Relaxed structures from a DFT study of these cases:
- a 2-atom Sn cluster on TiN(111), with a full layer of O in the places of the next N
- a single Sn adatom on TiN(111), with a full layer of O in the places of the next N
- a 3-atom Sn cluster on TiN(111), with a full layer of O in the places of the next N
- a 4-atom Sn cluster on TiN(111), with a full layer of O in the places of the next N

They can include metastable forms and reference structures, such as a clean host or a free molecule. Learned potentials proposed many of the starting structures, and made any amorphous part.

A slab (N36O24Sn2Ti48), relaxed in PBEsol with the first 48 atoms held:
110
Lattice="10.3475 0 0 -5.1737 8.9612 0 0 0 27.7" pbc="T T F"
O 1.725 0 2
O 6.898 0 2
O -0.862 1.494 2
O 4.311 1.494 2
O 1.725 2.987 2
O 6.898 2.987 2
O -0.862 4.481 2
O 4.311 4.481 2
O -3.449 5.974 2
O 1.725 5.974 2
O -0.862 7.468 2
O 4.311 7.468 2
Ti 3.449 0 2.95
Ti 8.623 0 2.95
Ti 0.862 1.494 2.95
Ti 6.036 1.494 2.95
Ti -1.725 2.987 2.95
Ti 3.449 2.987 2.95
Ti 0.862 4.481 2.95
Ti 6.036 4.481 2.95
Ti -1.725 5.974 2.95
Ti 3.449 5.974 2.95
Ti -4.312 7.468 2.95
Ti 0.862 7.468 2.95
N 0 0 4.17
N 5.174 0 4.17
N 2.587 1.494 4.17
N 7.761 1.494 4.17
N 0 2.987 4.17
N 5.174 2.987 4.17
N -2.587 4.481 4.17
N 2.587 4.481 4.17
N 0 5.974 4.17
N 5.174 5.974 4.17
N -2.587 7.468 4.17
N 2.587 7.468 4.17
Ti 1.725 0 5.389
Ti 6.898 0 5.389
Ti -0.862 1.494 5.389
Ti 4.311 1.494 5.389
Ti 1.725 2.987 5.389
Ti 6.898 2.987 5.389
Ti -0.862 4.481 5.389
Ti 4.311 4.481 5.389
Ti -3.449 5.974 5.389
Ti 1.725 5.974 5.389
Ti -0.862 7.468 5.389
Ti 4.311 7.468 5.389
N 3.457 0.004 6.6
N 0.867 1.499 6.598
N 6.036 1.494 6.607
N -1.727 2.991 6.599
N 3.454 2.987 6.603
N 0.862 4.481 6.606
N 6.034 4.479 6.599
N -1.723 5.975 6.599
N 3.442 5.97 6.6
N -4.312 7.468 6.588
N 0.86 7.464 6.603
N 3.442 8.96 6.598
Ti -0.003 0.005 7.793
Ti 2.587 1.495 7.822
Ti 7.768 1.495 7.814
Ti -0.006 2.981 7.813
Ti 5.181 2.996 7.834
Ti -2.589 4.484 7.824
Ti 2.586 4.473 7.831
Ti -0.011 5.973 7.834
Ti 5.165 5.978 7.795
Ti -2.586 7.477 7.795
Ti 2.585 7.468 7.823
Ti 0.006 8.958 7.831
N 1.751 0.014 8.992
N -0.861 1.492 9.019
N 1.733 2.993 9.041
N 6.884 2.984 9.031
N -0.852 4.492 9.031
N -3.444 5.966 9.005
N 4.286 7.452 8.992
N 1.715 8.957 9.041
N 4.318 1.495 9.055
N 4.31 4.482 9.052
N 1.72 5.97 9.055
N -0.863 7.47 9.052
Ti -4.314 7.473 10.018
Ti 0.906 1.493 10.147
Ti 3.428 8.923 10.148
Ti -1.761 3.051 10.152
Ti 6.045 4.461 10.24
Ti -1.711 5.957 10.24
Ti 3.479 0.01 10.252
Ti 6.022 1.491 10.251
Ti 3.457 2.967 10.305
Ti 0.873 4.494 10.252
Ti 3.426 5.954 10.252
Ti 0.877 7.452 10.304
O 2.57 1.485 11.227
O 5.18 2.998 11.231
O -2.592 4.489 11.236
O 2.592 4.475 11.23
O -0.013 5.974 11.231
O 2.603 7.478 11.227
O 0.002 8.954 11.23
O 7.872 1.492 11.345
O -0.054 2.89 11.344
O 5.234 6.069 11.336
O -2.699 7.463 11.335
O -5.173 8.96 11.436
Sn -0.919 1.593 12.788
Sn -4.218 7.307 12.829

A slab (N36O24Sn2Ti48, net moment 2 μB), relaxed in RPBE with the first 48 atoms held:
110
Lattice="10.3475 0 0 -5.1737 8.9612 0 0 0 27.7" pbc="T T F"
O 1.725 0 2
O 6.898 0 2
O -0.862 1.494 2
O 4.311 1.494 2
O 1.725 2.987 2
O 6.898 2.987 2
O -0.862 4.481 2
O 4.311 4.481 2
O -3.449 5.974 2
O 1.725 5.974 2
O -0.862 7.468 2
O 4.311 7.468 2
Ti 3.449 0 2.95
Ti 8.623 0 2.95
Ti 0.862 1.494 2.95
Ti 6.036 1.494 2.95
Ti -1.725 2.987 2.95
Ti 3.449 2.987 2.95
Ti 0.862 4.481 2.95
Ti 6.036 4.481 2.95
Ti -1.725 5.974 2.95
Ti 3.449 5.974 2.95
Ti -4.312 7.468 2.95
Ti 0.862 7.468 2.95
N 0 0 4.17
N 5.174 0 4.17
N 2.587 1.494 4.17
N 7.761 1.494 4.17
N 0 2.987 4.17
N 5.174 2.987 4.17
N -2.587 4.481 4.17
N 2.587 4.481 4.17
N 0 5.974 4.17
N 5.174 5.974 4.17
N -2.587 7.468 4.17
N 2.587 7.468 4.17
Ti 1.725 0 5.389
Ti 6.898 0 5.389
Ti -0.862 1.494 5.389
Ti 4.311 1.494 5.389
Ti 1.725 2.987 5.389
Ti 6.898 2.987 5.389
Ti -0.862 4.481 5.389
Ti 4.311 4.481 5.389
Ti -3.449 5.974 5.389
Ti 1.725 5.974 5.389
Ti -0.862 7.468 5.389
Ti 4.311 7.468 5.389
N 3.454 0 6.638
N 8.623 0 6.641
N 0.86 1.498 6.637
N 6.04 1.493 6.645
N -1.726 2.991 6.645
N 3.449 2.987 6.641
N 0.86 4.484 6.645
N 6.033 4.477 6.645
N -1.725 5.974 6.641
N 3.447 5.97 6.645
N 0.867 7.468 6.645
N 6.034 7.464 6.637
Ti 0.003 0 7.865
Ti 5.168 0 7.885
Ti 2.586 1.491 7.865
Ti 7.773 1.493 7.887
Ti 0.003 2.982 7.885
Ti 5.167 2.977 7.887
Ti -2.592 4.491 7.887
Ti 2.582 4.47 7.887
Ti -0.007 5.984 7.887
Ti 5.176 5.979 7.886
Ti -2.588 7.47 7.865
Ti 2.599 7.468 7.887
N 1.725 0 9.098
N 6.906 0 9.148
N 4.32 1.506 9.129
N 9.471 1.495 9.129
N 1.731 3 9.129
N 6.898 2.987 9.149
N -0.866 4.487 9.148
N 4.308 4.474 9.148
N 1.725 5.974 9.149
N 6.904 5.961 9.129
N -0.854 7.456 9.129
N 4.297 7.467 9.129
Ti 3.486 0 10.269
Ti 0.844 1.525 10.269
Ti 6.018 7.437 10.269
Ti 8.619 0.001 10.385
Ti 6.047 1.489 10.413
Ti -1.725 3 10.414
Ti 3.452 2.991 10.386
Ti 0.852 4.488 10.413
Ti 6.026 4.475 10.412
Ti -1.723 5.971 10.385
Ti 3.449 5.963 10.414
Ti 0.873 7.474 10.413
O 5.168 0 11.364
O 7.771 1.495 11.377
O 0.003 2.982 11.364
O 5.17 2.977 11.377
O 2.58 4.472 11.377
O 7.754 4.489 11.377
O -0.004 5.984 11.377
O 5.177 5.98 11.364
O 2.597 7.466 11.377
O 0.112 0 11.491
O 2.531 1.397 11.491
O -2.643 7.565 11.491
Sn 1.724 0 13.001
Sn 1.725 0 15.891

A slab (N36O24Sn2Ti48, net moment 2 μB), relaxed in PBEsol with the first 48 atoms held:
110
Lattice="10.3475 0 0 -5.1737 8.9612 0 0 0 27.7" pbc="T T F"
O 1.725 0 2
O 6.898 0 2
O -0.862 1.494 2
O 4.311 1.494 2
O 1.725 2.987 2
O 6.898 2.987 2
O -0.862 4.481 2
O 4.311 4.481 2
O -3.449 5.974 2
O 1.725 5.974 2
O -0.862 7.468 2
O 4.311 7.468 2
Ti 3.449 0 2.95
Ti 8.623 0 2.95
Ti 0.862 1.494 2.95
Ti 6.036 1.494 2.95
Ti -1.725 2.987 2.95
Ti 3.449 2.987 2.95
Ti 0.862 4.481 2.95
Ti 6.036 4.481 2.95
Ti -1.725 5.974 2.95
Ti 3.449 5.974 2.95
Ti -4.312 7.468 2.95
Ti 0.862 7.468 2.95
N 0 0 4.17
N 5.174 0 4.17
N 2.587 1.494 4.17
N 7.761 1.494 4.17
N 0 2.987 4.17
N 5.174 2.987 4.17
N -2.587 4.481 4.17
N 2.587 4.481 4.17
N 0 5.974 4.17
N 5.174 5.974 4.17
N -2.587 7.468 4.17
N 2.587 7.468 4.17
Ti 1.725 0 5.389
Ti 6.898 0 5.389
Ti -0.862 1.494 5.389
Ti 4.311 1.494 5.389
Ti 1.725 2.987 5.389
Ti 6.898 2.987 5.389
Ti -0.862 4.481 5.389
Ti 4.311 4.481 5.389
Ti -3.449 5.974 5.389
Ti 1.725 5.974 5.389
Ti -0.862 7.468 5.389
Ti 4.311 7.468 5.389
N 3.454 0 6.592
N 8.623 0 6.595
N 0.86 1.497 6.591
N 6.041 1.493 6.599
N -1.727 2.992 6.599
N 3.449 2.987 6.595
N 0.859 4.485 6.599
N 6.033 4.477 6.599
N -1.725 5.974 6.595
N 3.447 5.97 6.599
N 0.867 7.468 6.599
N 6.034 7.464 6.591
Ti 0.002 0 7.789
Ti 5.169 0 7.808
Ti 2.586 1.492 7.789
Ti 7.773 1.492 7.81
Ti 0.002 2.983 7.808
Ti 5.166 2.977 7.809
Ti -2.592 4.492 7.81
Ti 2.582 4.469 7.81
Ti -0.008 5.984 7.81
Ti 5.176 5.978 7.808
Ti -2.588 7.469 7.79
Ti 2.599 7.469 7.81
N 1.725 0 8.991
N 6.906 0 9.04
N 4.32 1.506 9.022
N 9.47 1.495 9.022
N 1.731 3.001 9.022
N 6.898 2.987 9.039
N -0.866 4.488 9.04
N 4.307 4.474 9.04
N 1.725 5.974 9.04
N 6.905 5.96 9.022
N -0.853 7.455 9.022
N 4.296 7.467 9.022
Ti 3.492 0 10.13
Ti 0.841 1.531 10.13
Ti 6.015 7.431 10.13
Ti 8.62 0.001 10.248
Ti 3.452 2.991 10.249
Ti -1.723 5.972 10.248
Ti 6.048 1.489 10.275
Ti -1.725 3.001 10.276
Ti 0.852 4.489 10.275
Ti 6.026 4.475 10.274
Ti 3.448 5.962 10.276
Ti 0.874 7.474 10.275
O 5.168 0 11.197
O 7.771 1.496 11.206
O 0.003 2.982 11.197
O 5.171 2.977 11.206
O 2.58 4.473 11.206
O 7.754 4.488 11.206
O -0.003 5.984 11.206
O 5.176 5.979 11.197
O 2.597 7.466 11.206
O 0.117 0 11.318
O 2.528 1.392 11.318
O -2.645 7.569 11.318
Sn 1.724 0 12.771
Sn -3.449 8.96 15.572

A slab (N36O24Sn3Ti48, net moment 0.9 μB), relaxed in r2SCAN+rVV10 with the first 48 atoms held:
111
Lattice="10.3475 0 0 -5.1737 8.9612 0 0 0 27.7" pbc="T T F"
O 1.725 0 2
O 6.898 0 2
O -0.862 1.494 2
O 4.311 1.494 2
O 1.725 2.987 2
O 6.898 2.987 2
O -0.862 4.481 2
O 4.311 4.481 2
O -3.449 5.974 2
O 1.725 5.974 2
O -0.862 7.468 2
O 4.311 7.468 2
Ti 3.449 0 2.95
Ti 8.623 0 2.95
Ti 0.862 1.494 2.95
Ti 6.036 1.494 2.95
Ti -1.725 2.987 2.95
Ti 3.449 2.987 2.95
Ti 0.862 4.481 2.95
Ti 6.036 4.481 2.95
Ti -1.725 5.974 2.95
Ti 3.449 5.974 2.95
Ti -4.312 7.468 2.95
Ti 0.862 7.468 2.95
N 0 0 4.17
N 5.174 0 4.17
N 2.587 1.494 4.17
N 7.761 1.494 4.17
N 0 2.987 4.17
N 5.174 2.987 4.17
N -2.587 4.481 4.17
N 2.587 4.481 4.17
N 0 5.974 4.17
N 5.174 5.974 4.17
N -2.587 7.468 4.17
N 2.587 7.468 4.17
Ti 1.725 0 5.389
Ti 6.898 0 5.389
Ti -0.862 1.494 5.389
Ti 4.311 1.494 5.389
Ti 1.725 2.987 5.389
Ti 6.898 2.987 5.389
Ti -0.862 4.481 5.389
Ti 4.311 4.481 5.389
Ti -3.449 5.974 5.389
Ti 1.725 5.974 5.389
Ti -0.862 7.468 5.389
Ti 4.311 7.468 5.389
N 8.626 0.001 6.617
N 0.86 1.492 6.617
N 6.034 1.491 6.609
N -1.724 2.986 6.612
N 3.444 2.986 6.614
N 0.865 4.481 6.609
N 6.033 4.479 6.606
N -1.722 5.976 6.606
N 3.453 5.978 6.613
N -4.313 7.471 6.614
N 0.866 7.471 6.614
N -1.729 8.96 6.613
Ti 5.166 0.008 7.837
Ti 2.59 1.49 7.842
Ti 7.751 1.497 7.835
Ti 0.002 2.997 7.836
Ti 5.173 2.984 7.822
Ti -2.593 4.491 7.821
Ti 2.584 4.491 7.837
Ti 0.004 5.974 7.822
Ti 5.186 5.975 7.834
Ti -2.593 7.458 7.834
Ti 2.588 7.464 7.842
Ti -5.17 8.955 7.86
N 6.899 2.97 9.05
N -0.848 4.472 9.05
N 4.301 4.481 9.044
N -3.459 5.992 9.047
N -0.857 7.478 9.044
N 6.906 0.015 9.073
N -0.854 1.48 9.075
N 4.321 1.502 9.069
N 1.708 2.988 9.073
N 1.712 5.97 9.069
N 4.319 7.469 9.084
N -3.454 8.955 9.084
Ti -1.703 2.951 10.244
Ti 3.418 2.975 10.246
Ti 6.047 4.476 10.156
Ti -1.726 5.963 10.156
Ti 0.889 7.489 10.245
Ti 3.441 0.026 10.256
Ti 8.623 0.002 10.341
Ti 0.861 1.494 10.34
Ti 6.027 1.472 10.315
Ti 0.886 4.478 10.316
Ti 3.431 5.994 10.256
Ti -4.306 7.459 10.307
O 2.588 1.495 11.256
O 7.753 1.512 11.258
O -0.012 3.003 11.258
O -2.582 4.473 11.286
O 2.609 4.487 11.264
O 2.585 7.468 11.256
O -0.017 8.945 11.264
O -5.17 8.955 11.271
O 5.146 3.075 11.368
O 5.153 5.869 11.373
O -0.062 6.042 11.368
O -2.485 7.434 11.373
Sn 4.834 4.441 13.088
Sn -1.087 6.995 13.088
Sn -2.546 4.411 13.435

A slab (N36O24Sn3Ti48), relaxed in r2SCAN+rVV10 with the first 48 atoms held:
111
Lattice="10.3475 0 0 -5.1737 8.9612 0 0 0 27.7" pbc="T T F"
O 1.725 0 2
O 6.898 0 2
O -0.862 1.494 2
O 4.311 1.494 2
O 1.725 2.987 2
O 6.898 2.987 2
O -0.862 4.481 2
O 4.311 4.481 2
O -3.449 5.974 2
O 1.725 5.974 2
O -0.862 7.468 2
O 4.311 7.468 2
Ti 3.449 0 2.95
Ti 8.623 0 2.95
Ti 0.862 1.494 2.95
Ti 6.036 1.494 2.95
Ti -1.725 2.987 2.95
Ti 3.449 2.987 2.95
Ti 0.862 4.481 2.95
Ti 6.036 4.481 2.95
Ti -1.725 5.974 2.95
Ti 3.449 5.974 2.95
Ti -4.312 7.468 2.95
Ti 0.862 7.468 2.95
N 0 0 4.17
N 5.174 0 4.17
N 2.587 1.494 4.17
N 7.761 1.494 4.17
N 0 2.987 4.17
N 5.174 2.987 4.17
N -2.587 4.481 4.17
N 2.587 4.481 4.17
N 0 5.974 4.17
N 5.174 5.974 4.17
N -2.587 7.468 4.17
N 2.587 7.468 4.17
Ti 1.725 0 5.389
Ti 6.898 0 5.389
Ti -0.862 1.494 5.389
Ti 4.311 1.494 5.389
Ti 1.725 2.987 5.389
Ti 6.898 2.987 5.389
Ti -0.862 4.481 5.389
Ti 4.311 4.481 5.389
Ti -3.449 5.974 5.389
Ti 1.725 5.974 5.389
Ti -0.862 7.468 5.389
Ti 4.311 7.468 5.389
N 3.452 0.003 6.609
N 0.86 1.488 6.604
N 6.04 1.497 6.612
N -1.725 2.988 6.61
N 3.453 2.988 6.609
N 0.862 4.482 6.608
N 6.034 4.48 6.613
N -1.725 5.976 6.609
N 3.445 5.971 6.61
N 0.865 7.472 6.613
N 6.031 7.464 6.609
N 3.446 8.957 6.609
Ti 5.17 0.009 7.827
Ti 2.581 1.501 7.817
Ti 7.769 1.49 7.83
Ti 0.01 2.981 7.816
Ti 5.17 2.983 7.844
Ti -2.585 4.485 7.823
Ti 2.582 4.472 7.827
Ti -0.001 5.976 7.823
Ti 5.163 5.976 7.833
Ti -2.591 7.472 7.81
Ti 2.595 7.461 7.844
Ti 5.167 8.957 7.827
N 1.732 2.996 9.045
N -3.444 8.954 9.038
N 6.901 0.002 9.078
N 4.316 1.49 9.063
N 9.471 1.49 9.051
N 6.885 2.985 9.069
N -0.871 4.486 9.051
N 4.311 4.476 9.072
N -3.444 5.965 9.063
N 1.726 5.982 9.061
N -0.858 7.455 9.06
N 4.314 7.479 9.069
Ti 0.853 1.506 10.167
Ti 8.592 2.984 10.248
Ti 0.846 4.5 10.214
Ti 6.032 7.438 10.249
Ti -1.702 8.95 10.241
Ti 6.048 1.49 10.333
Ti 3.453 2.957 10.252
Ti 6.029 4.472 10.329
Ti -1.729 5.989 10.335
Ti 3.473 5.996 10.259
Ti 0.877 7.47 10.32
Ti 3.453 8.955 10.307
O -2.579 4.487 11.241
O -0.002 5.974 11.246
O 5.178 5.967 11.25
O -2.592 7.482 11.241
O -0.005 8.959 11.244
O 2.525 1.427 11.337
O 7.774 1.499 11.251
O -0.003 3.002 11.293
O 5.163 2.983 11.26
O 2.566 4.471 11.342
O 2.587 7.457 11.261
O 0.093 0.034 11.357
Sn 1.444 0.516 13.141
Sn -0.02 3.076 13.491
Sn 2.494 4.487 13.49

A slab (N36O24Sn3Ti48), relaxed in r2SCAN+rVV10 with the first 48 atoms held:
111
Lattice="10.3475 0 0 -5.1737 8.9612 0 0 0 27.7" pbc="T T F"
O 1.725 0 2
O 6.898 0 2
O -0.862 1.494 2
O 4.311 1.494 2
O 1.725 2.987 2
O 6.898 2.987 2
O -0.862 4.481 2
O 4.311 4.481 2
O -3.449 5.974 2
O 1.725 5.974 2
O -0.862 7.468 2
O 4.311 7.468 2
Ti 3.449 0 2.95
Ti 8.623 0 2.95
Ti 0.862 1.494 2.95
Ti 6.036 1.494 2.95
Ti -1.725 2.987 2.95
Ti 3.449 2.987 2.95
Ti 0.862 4.481 2.95
Ti 6.036 4.481 2.95
Ti -1.725 5.974 2.95
Ti 3.449 5.974 2.95
Ti -4.312 7.468 2.95
Ti 0.862 7.468 2.95
N 0 0 4.17
N 5.174 0 4.17
N 2.587 1.494 4.17
N 7.761 1.494 4.17
N 0 2.987 4.17
N 5.174 2.987 4.17
N -2.587 4.481 4.17
N 2.587 4.481 4.17
N 0 5.974 4.17
N 5.174 5.974 4.17
N -2.587 7.468 4.17
N 2.587 7.468 4.17
Ti 1.725 0 5.389
Ti 6.898 0 5.389
Ti -0.862 1.494 5.389
Ti 4.311 1.494 5.389
Ti 1.725 2.987 5.389
Ti 6.898 2.987 5.389
Ti -0.862 4.481 5.389
Ti 4.311 4.481 5.389
Ti -3.449 5.974 5.389
Ti 1.725 5.974 5.389
Ti -0.862 7.468 5.389
Ti 4.311 7.468 5.389
N 3.451 0 6.605
N 8.623 0 6.598
N 0.865 1.493 6.61
N 6.037 1.497 6.609
N -1.726 2.991 6.61
N 3.448 2.99 6.615
N 0.861 4.476 6.611
N 6.034 4.486 6.612
N -1.725 5.971 6.615
N 3.448 5.97 6.611
N -4.309 7.468 6.61
N 0.863 7.464 6.609
Ti 5.17 -0.001 7.812
Ti 10.332 -0.001 7.82
Ti 2.592 1.485 7.827
Ti 7.771 1.488 7.81
Ti -0.003 2.98 7.834
Ti 5.184 2.986 7.826
Ti 2.577 4.488 7.838
Ti 7.751 4.472 7.838
Ti 0.01 5.975 7.827
Ti 5.171 5.981 7.835
Ti -2.582 7.475 7.829
Ti 2.597 7.472 7.811
N 6.893 0 9.027
N -0.861 1.513 9.046
N 4.313 7.449 9.046
N 1.734 0.001 9.056
N 4.297 1.493 9.061
N 1.729 3.002 9.067
N 6.903 2.992 9.067
N -0.862 4.477 9.077
N 4.312 4.485 9.077
N 1.729 5.969 9.067
N 6.902 5.96 9.067
N -0.876 7.469 9.061
Ti 8.649 0 10.15
Ti 0.882 1.508 10.23
Ti 6.012 1.515 10.22
Ti 0.837 7.448 10.22
Ti -4.292 7.455 10.23
Ti 3.476 0.001 10.341
Ti 3.439 2.992 10.315
Ti 8.619 2.985 10.296
Ti -1.735 5.973 10.311
Ti 3.445 5.98 10.294
Ti 0.844 4.468 10.351
Ti 6.019 4.499 10.351
O 2.589 1.482 11.248
O 5.177 2.987 11.24
O 2.576 4.49 11.25
O 7.75 4.471 11.25
O 0.004 5.976 11.241
O -2.585 7.481 11.248
O -0.001 0.001 11.334
O 5.218 0.001 11.264
O 7.731 1.385 11.347
O 0 2.972 11.251
O 5.173 5.99 11.252
O 2.557 7.578 11.347
Sn 7.408 0.001 13.028
Sn 0.354 0.002 13.483
Sn 8.682 0.002 15.425

A slab (N36O24Sn3Ti48), relaxed in r2SCAN+rVV10 with the first 48 atoms held:
111
Lattice="10.3475 0 0 -5.1737 8.9612 0 0 0 27.7" pbc="T T F"
O 1.725 0 2
O 6.898 0 2
O -0.862 1.494 2
O 4.311 1.494 2
O 1.725 2.987 2
O 6.898 2.987 2
O -0.862 4.481 2
O 4.311 4.481 2
O -3.449 5.974 2
O 1.725 5.974 2
O -0.862 7.468 2
O 4.311 7.468 2
Ti 3.449 0 2.95
Ti 8.623 0 2.95
Ti 0.862 1.494 2.95
Ti 6.036 1.494 2.95
Ti -1.725 2.987 2.95
Ti 3.449 2.987 2.95
Ti 0.862 4.481 2.95
Ti 6.036 4.481 2.95
Ti -1.725 5.974 2.95
Ti 3.449 5.974 2.95
Ti -4.312 7.468 2.95
Ti 0.862 7.468 2.95
N 0 0 4.17
N 5.174 0 4.17
N 2.587 1.494 4.17
N 7.761 1.494 4.17
N 0 2.987 4.17
N 5.174 2.987 4.17
N -2.587 4.481 4.17
N 2.587 4.481 4.17
N 0 5.974 4.17
N 5.174 5.974 4.17
N -2.587 7.468 4.17
N 2.587 7.468 4.17
Ti 1.725 0 5.389
Ti 6.898 0 5.389
Ti -0.862 1.494 5.389
Ti 4.311 1.494 5.389
Ti 1.725 2.987 5.389
Ti 6.898 2.987 5.389
Ti -0.862 4.481 5.389
Ti 4.311 4.481 5.389
Ti -3.449 5.974 5.389
Ti 1.725 5.974 5.389
Ti -0.862 7.468 5.389
Ti 4.311 7.468 5.389
N 8.623 0.005 6.607
N 0.863 1.491 6.615
N 6.035 1.495 6.61
N -1.719 2.99 6.615
N 3.448 2.981 6.607
N 0.863 4.48 6.61
N 6.041 4.478 6.607
N -1.722 5.973 6.615
N 3.448 5.976 6.602
N 0.858 7.47 6.607
N 6.035 7.467 6.609
N -1.731 8.957 6.616
Ti 5.17 0.001 7.822
Ti 2.592 1.501 7.841
Ti 7.761 1.497 7.822
Ti 0.014 2.993 7.835
Ti 5.17 2.993 7.823
Ti 2.594 4.473 7.815
Ti 7.751 4.479 7.84
Ti 0.009 5.973 7.829
Ti 5.176 5.964 7.813
Ti -2.601 7.457 7.835
Ti 2.582 7.474 7.816
Ti 5.17 8.951 7.828
N 4.321 4.464 9.034
N 1.698 5.976 9.039
N 4.324 7.491 9.039
N 1.723 -0.001 9.075
N -0.859 1.494 9.072
N 4.308 1.486 9.058
N 1.719 2.986 9.069
N 6.907 2.986 9.057
N -0.861 4.482 9.075
N -3.446 5.978 9.069
N -0.865 7.465 9.072
N 1.73 8.952 9.059
Ti 3.434 6.002 10.097
Ti 6.045 1.478 10.225
Ti 3.432 2.975 10.236
Ti 6.055 4.491 10.234
Ti 8.613 0.005 10.322
Ti 0.866 1.48 10.325
Ti -1.718 2.988 10.319
Ti 0.861 4.477 10.293
Ti -1.712 5.965 10.326
Ti -4.306 7.469 10.294
Ti 0.867 7.478 10.322
Ti -1.725 8.955 10.319
O 5.171 0.003 11.244
O 7.76 1.499 11.244
O 0.009 2.988 11.246
O 2.6 7.445 11.245
O -2.593 7.459 11.246
O 2.6 1.493 11.251
O 5.173 2.99 11.348
O 2.674 4.54 11.346
O 7.754 4.47 11.252
O 5.079 5.93 11.345
O 0.015 5.981 11.251
O 5.161 8.951 11.251
Sn 3.787 5.39 13.035
Sn 5.443 2.567 13.47
Sn 4.423 4.319 15.429

A slab (N36O24Sn3Ti48, net moment 0.9 μB), relaxed in RPBE with the first 48 atoms held:
111
Lattice="10.3475 0 0 -5.1737 8.9612 0 0 0 27.7" pbc="T T F"
O 1.725 0 2
O 6.898 0 2
O -0.862 1.494 2
O 4.311 1.494 2
O 1.725 2.987 2
O 6.898 2.987 2
O -0.862 4.481 2
O 4.311 4.481 2
O -3.449 5.974 2
O 1.725 5.974 2
O -0.862 7.468 2
O 4.311 7.468 2
Ti 3.449 0 2.95
Ti 8.623 0 2.95
Ti 0.862 1.494 2.95
Ti 6.036 1.494 2.95
Ti -1.725 2.987 2.95
Ti 3.449 2.987 2.95
Ti 0.862 4.481 2.95
Ti 6.036 4.481 2.95
Ti -1.725 5.974 2.95
Ti 3.449 5.974 2.95
Ti -4.312 7.468 2.95
Ti 0.862 7.468 2.95
N 0 0 4.17
N 5.174 0 4.17
N 2.587 1.494 4.17
N 7.761 1.494 4.17
N 0 2.987 4.17
N 5.174 2.987 4.17
N -2.587 4.481 4.17
N 2.587 4.481 4.17
N 0 5.974 4.17
N 5.174 5.974 4.17
N -2.587 7.468 4.17
N 2.587 7.468 4.17
Ti 1.725 0 5.389
Ti 6.898 0 5.389
Ti -0.862 1.494 5.389
Ti 4.311 1.494 5.389
Ti 1.725 2.987 5.389
Ti 6.898 2.987 5.389
Ti -0.862 4.481 5.389
Ti 4.311 4.481 5.389
Ti -3.449 5.974 5.389
Ti 1.725 5.974 5.389
Ti -0.862 7.468 5.389
Ti 4.311 7.468 5.389
N 8.625 0.002 6.648
N 0.86 1.492 6.648
N 6.034 1.492 6.641
N -1.724 2.987 6.644
N 3.445 2.986 6.645
N 0.865 4.482 6.641
N 6.034 4.48 6.639
N -1.723 5.975 6.639
N 3.453 5.978 6.644
N -4.313 7.47 6.646
N 0.866 7.47 6.645
N -1.729 8.96 6.644
Ti 5.166 0.007 7.888
Ti 2.589 1.49 7.893
Ti 7.752 1.497 7.886
Ti 0.001 2.996 7.886
Ti 5.174 2.985 7.876
Ti -2.593 4.491 7.877
Ti 2.585 4.491 7.888
Ti 0.002 5.973 7.876
Ti 5.185 5.974 7.887
Ti -2.592 7.458 7.887
Ti 2.589 7.464 7.893
Ti -5.171 8.956 7.909
N 6.906 0.014 9.143
N -0.855 1.481 9.145
N 4.32 1.501 9.139
N 1.709 2.987 9.143
N 6.898 2.972 9.125
N -0.849 4.473 9.125
N 4.302 4.481 9.118
N -3.457 5.988 9.123
N 1.714 5.97 9.139
N -0.858 7.476 9.118
N 4.32 7.471 9.155
N -3.456 8.955 9.155
Ti 3.443 0.022 10.344
Ti -1.708 2.958 10.332
Ti 3.422 2.978 10.334
Ti 6.044 4.476 10.264
Ti -1.724 5.965 10.264
Ti 3.433 5.991 10.344
Ti 0.883 7.487 10.335
Ti 8.623 -0.001 10.432
Ti 0.863 1.494 10.432
Ti 6.029 1.472 10.402
Ti 0.885 4.476 10.402
Ti -4.306 7.458 10.396
O 2.587 1.495 11.377
O 7.754 1.507 11.381
O -0.008 2.999 11.381
O -2.581 4.471 11.429
O 2.603 4.486 11.389
O 2.586 7.468 11.377
O -5.17 8.955 11.395
O -0.013 8.95 11.389
O 5.143 3.065 11.494
O 5.152 5.882 11.5
O -0.052 6.039 11.494
O -2.496 7.441 11.5
Sn 4.829 4.443 13.275
Sn -1.089 7.001 13.275
Sn -2.515 4.356 13.647
